- NH$_2$/NH$_3$-terminated GaN(0001) (3:1, one adsorbate on each top Ga atom), C atom (in C2H3O2, which has no bond to the surface; bonded to 2 O and C) of reacted acetic acid (split into C2H3O2 (with no bond to the surface) and H (on N)), coverage = 0.95/nm2: HSE06 ΔSCF on r2SCAN+rVV10 geometries (remark: its lab check passed, but had no case like this; the slab has an unscreened polarization field; the slab's own field lowers the top's lines by roughly 0.2 eV against the substrate's; other products may be lower) C 1s core-level binding energy (CLBE, from the surface's pre-adsorption vacuum level, aligned to one measured peak) 292.01 eV
- rearranged bare monoclinic ZrO$_2$(001) after adsorption of 2.8 HF/nm², 1.07 nm² supercell: RPBE//r2SCAN+rVV10 (remark: a rebuilt layer, which a real surface needn't reach) vacuum level shift relative to the unmodified surface, referenced to the electrostatic potential deep in the slab -0.34 eV
- reaction Al(C2H5)2(Cp)* → Al(C2H5)(Cp)* + C2H5* on Al/Cu-terminated η2-CuAl(001) (axes b < c < a): rev-vdW-DF2 (remark: this method missed its lab check) energy of the activated complex relative to the reactant in the gas phase -1.38 eV
- a bilayer of MoSiGeN4 (N-Si-N-Mo-N-Ge-N from the bottom) on MoSi2N4 in AbBcBbA BaAcAaB stacking, sites lettered from the bottom, anions in capitals, strained to a common lattice: r2SCAN+rVV10 (remark: not checked against measurements) interlayer distance between facing atomic planes 2.886 angstrom, ΔV (top vacuum − bottom vacuum) -580.5 mV, in-plane rigid-layer mode frequency 24.7 cm⁻¹, interlayer breathing frequency ω$_{LB}$ in the rigid-layer model 34.4 cm⁻¹, interlayer electron transfer (bottom to top) 0.00 ×10¹² cm⁻²
- T-phase (P42/nmc) HfO$_2$ (112) film with 8 layers of metal ions and vacuum on both sides, indexing cell 3.6 Å × 3.6 Å × 5.2 Å, HF uptake of 1 per 36 Å² per side: LDA on r2SCAN+rVV10 geometries (remark: not checked against measurements; the bare film is only metastable; it may have no barrier to the lower form; only metastable) ΔE$_{ads}$ per HF vs. the bare slab (exothermic if negative) -3.052 eV
- NbAl$_3$ (I4/mmm, tetragonal), V_Nb–P complex, P at a site neighboring 8 Al: r²SCAN Bader charge on P -2.76 e, QTAIM atomic basin volume of P 26.1 Å³
- Ti interstitial in a-Al$_3$O$_3$N, q = +1, midgap Fermi level, mean over the most stable site in each supercell: r²SCAN (remark: not checked against measurements; a learned potential made the glass; charge or spin leaves the guest in some cells) solution energy with bulk titanium as the reference state 0.72 eV, solution energy relative to a free Ti atom -3.92 eV
- HfSiO4 (I41/amd), Ti on Hf's site next to a vacancy of Si, in its lowest form at each charge: HSE06 (remark: the supercell may bias an open shell's anisotropy; not checked against measurements) thermodynamic transition level ε(-1/-3) relative to the valence band maximum at a hydrostatic volumetric strain of -1.5% 2.955 eV, thermodynamic transition level ε(-1/-3) relative to the valence band maximum at a hydrostatic volumetric strain of +1.5% 2.861 eV, ε(-1/-3) − E$_{VBM}$ at -2% biaxial (001) strain 2.986 eV, ε(-1/-3) − E$_{VBM}$ at +2% biaxial (001) strain 2.850 eV, thermodynamic transition level (-1/-3) relative to the valence band maximum, uniaxial stress along [100] giving -1% strain, energetically preferred orientation 2.935 eV, thermodynamic transition level (-1/-3) relative to the valence band maximum, uniaxial stress along [100] giving +1% strain, energetically preferred orientation 2.907 eV
- ZrO$_2$:Sr (Pca2₁, 6.25% cation-site substitution, 3.12% of O sites vacant for charge balance), (111) film, -2% biaxial strain, one Zr$_{30}$Sr$_2$O$_{62}$ SQS: LDA (remark: not checked against measurements) unit-cell parameter b 5.026 angstrom, cell parameter c 5.074 angstrom
- the product complex of the gas-phase protolysis IrF6 + CH3CH2OH → Ir(CH3CH2O)F5 + HF, quartet: ωB97X-D3(BJ) molar entropy at 298 K and 1 bar referenced to the isolated reactants -121.5 J/(mol K), Σq_Hirshfeld (atoms of reactant 1) -0.32 e, net spin population (α − β) on the first reactant moiety 2.39
- ligand-exchange pathway from W(CH$_3$)$_6$ + Si$_2$H$_6$ to WH(CH$_3$)$_5$ + CH$_3$SiH$_2$SiH$_3$ in the gas phase: ωB97X-D3(BJ) length of the newly formed W–H bond in the first product 1.68 angstrom, W–H Mayer bond order in the first product (new bond) 0.91, charge on W in the first product from Hirshfeld population analysis 0.58 e, length of the new silicon–carbon bond in the second reaction product 1.88 angstrom, Si-C Mayer BO (bond formed, product 2) 1.11, Hirshfeld net atomic charge on the silicon atom at the site of reaction in the second product 0.23 e
- low-cristobalite SiO$_2$ (101) facet terminated by single silanols at 4.9/nm², C atom (in C5H13O2Si; bonded to 3 H and O; one of 2 alike) of the adsorbed product of the step O-H* + Si(nPr)(OMe)3 → O-Si(nPr)(OMe)2* + MeOH, coverage = 0.61/nm2: r2SCAN ΔSCF on r2SCAN+rVV10 geometries (remark: not checked against measurements; the product may have lower forms) core-level C 1s binding-energy shift (relative to C bonded to 3 H and O in gaseous Si(nPr)(OMe)3, a mean over 3 such atoms) 0.13 eV, initial-state part of the C 1s shift (relative to C bonded to 3 H and O in gaseous Si(nPr)(OMe)3, a mean over 3 such atoms) 0.81 eV, final-state (screening) part of the C 1s shift (relative to C bonded to 3 H and O in gaseous Si(nPr)(OMe)3, a mean over 3 such atoms) -0.68 eV
- 4H-SiC, substitutional S on the C site adjacent to substitutional O on the C site, 4H polytype, charge +1, spin 1/2, on the hexagonal site of C and the hexagonal site of C, about C1 symmetry, nucleus: Si with 1 O at 1.77 Å and 3 C at 1.84 to 1.88 Å, 3.22 Å from the atom with the most spin: DD-PBE0 on HSE06 geometries (remark: probably depends on the cell's size; sensitive to the k-mesh) Voronoi spin population of the atom 0.012 electrons
- cubic La$_2$O$_3$, substitutional Ca on the La site, Wyckoff 24d, CN = 6 (O), d$_{avg}$ = 2.45 Å: r²SCAN distance between Ca and its nearest neighbor O in the +1 charge state 2.34 angstrom, off-center displacement of Ca (charge state +1) 0.26 angstrom, distance between Ca and its nearest neighbor O in the -1 charge state 2.42 angstrom, off-center displacement of Ca (charge state -1) 0.02 angstrom
- amorphous Ga-Zn oxide (Ga:Zn = 1:1), Zn atom (bonded to 5 O; 3.80 Å from the defect) at an O vacancy holding one H (charge -1; as H on metal; the missing O was bonded to 2 Ga and 1 Zn; nearest metals Ga at 1.8 Å, Ga at 1.8 Å, Zn at 2.4 Å, Zn at 3.0 Å and Zn at 3.3 Å): HSE06 on r2SCAN geometries (remark: such values missed their lab check; a learned potential made the glass; metals trap two of the electrons) ⁶⁷Zn quadrupole coupling C_Q (eQV_zz/h) -32.0 MHz
- amorphous In2O3, O atom (bonded to 3 In at 2.11 Å), defect-free, quenched sample 6: r2SCAN with semicore states (remark: such values missed their lab check; a learned potential made the glass) ¹⁷O quadrupolar coupling constant C_Q 5.95 MHz
- Ru (P6$_3$/mmc, hexagonal), (10-11)[-12-10] shear loading, all other σ$_{ij}$ = 0: PBEsol true shear stress at a shear strain of 1.4% 2.91 GPa, true shear stress at a shear strain of 3.5% 7.26 GPa, true shear stress at a shear strain of 7% 14.1 GPa, true shear stress at a shear strain of 10.5% 19.7 GPa
- amorphous In-Ga-Zn oxide (In:Ga:Zn = 3:1:1), O atom (bonded to 3 In and 1 Ga; 2.58 Å from the defect) at an O vacancy with one H 3.6 Å away (charge -1; as H on metal; the missing O was bonded to 3 In; the metals nearest to the vacant site are Ga at 1.7 Å, In at 1.7 Å, In at 2.3 Å, In at 3.1 Å and In at 3.1 Å): r²SCAN (remark: not checked against measurements; a learned potential made the glass; it may ionize in a larger cell; metals trap two of the electrons, and in HSE06 such forms are almost never as stable as charge +1; without the cell's charged background, about 0.2 eV higher per unit of positive charge; with the core hole its sign may differ) O 1s BE shift (initial state only) vs. mean O BE of the defect-free film 0.22 eV, initial-state ΔBE(O 1s) vs. the same atom without the defect -0.05 eV
- rutile SnO$_2$ with 7.0 substitutions per nm² (2 Br for one O) on its originally clean (110) facet, 1.29 nm² supercell: r2SCAN+rVV10 (remark: a rebuilt layer, which a real surface needn't reach; sensitive to the slab's thickness) mean Bader charge of lifted surface Sn bonded to 3 Br from the added atoms, before modification 2.56 e, mean Bader charge after the modification, lifted surface Sn bonded to 3 Br of the added atoms 2.00 e, average length of the intact Sn–O back bonds before surface modification (lifted surface Sn bonded to 3 added Br) 2.080 angstrom, mean bond length after surface treatment for the retained back bonds to oxygen of a lifted surface tin atom binding 3 added Br 2.024 angstrom
- substitutional F at the O site in amorphous InGaZnO$_4$, at the oxygen site whose three bonds to indium measured 2.05, 2.06 and 2.12 Å before defect formation: DD-PBE0 (remark: a learned potential made the glass; not checked against measurements; one site in one model) Fermi level, counted upwards from the conduction band minimum, at which the ion takes two electrons and parts into a neutral O vacancy and a distant ion (charge +1) 0.03 eV
- bare tetragonal SrTiO3(001), TiO2-ended, etch step Br2(g) → Br (on 1 O) + Br (on 1 Ti) (Br2 breaking its Br-Br bond), 1.21 nm² cell: r2SCAN+rVV10 (remark: not checked against measurements; a lower path may exist) reaction barrier with respect to the adsorbed reactant 0.28 eV, energy of the transition state relative to the isolated reactants -0.51 eV, backward reaction barrier 0.33 eV
- C$_2$H$_5$ coadsorbed with acac on Mo(110) (acac preadsorbed at 2.3 nm⁻²), 1.75 nm² cell, acac: acetylacetonate: RPBE//rev-vdW-DF2 (remark: the same calculation in rev-vdW-DF2 missed its lab check on clean surfaces; the layer has a lower arrangement that the search missed; the clean surface's cell may differ in width) change in E$_{ads}$ with respect to the pristine surface (positive = less strongly bound) 0.63 eV
- HF-induced splitting of Zn(OH)(H$_2$O)$_2$-SH (ZnS model cluster) at its Zn–S bond under aqueous conditions, microsolvated by 3 extra waters, 1 mol/L etchant, metal binds the entering ligand first: ωB97M-V/SMD//B3LYP-D4 (remark: this method missed its lab check; the change with temperature is unreliable; the metal has fewer neighbors than in many solids, so may react far more easily than its film; the metal may hold too few waters; ωB97M-V's barriers on metals are below measured ones) Gibbs free energy barrier at 80 °C (largest rise from the reactants or any preceding minimum) 67.2 kJ mol⁻¹, log10 of the Eyring rate constant per bond (s⁻¹) at 80 °C and 1 M etchant 2.9
- W (Im-3m), randomly placed S atoms on W sites, 6.0 per 100 lattice sites: PBEsol (remark: not fully relaxed) root mean square deviation (RMSD) of atomic positions from the lattice sites 0.11 angstrom, peak principal strain w.r.t. the perfect crystal of equal volume, any cell, error up to 2 percentage points 0.4 %